Simulation summary

thortveitite (scandium disilicate) (space group C2/m, no. 12) by PBE0 => electronic permittivity 3.14, lowest optical vibration at Γ 144 cm⁻¹, highest vibration at Γ, with the longitudinal shift 1233 cm⁻¹
CaIn2P2 (space group P63/mmc, no. 194), temperature: 600, bands: hse06, carriers: holes, doping: 19 by phonons at Γ and the response to a field (r2SCAN+rVV10) => static permittivity, as AMSET was given it 16.6, polar phonon's effective energy 40 meV